First-principles data

Ga2Ca2Sr(100) slab [I4/mmm, tetragonal], 14.5 Å thick film
functional: PBEsol
WF: 2.79 eV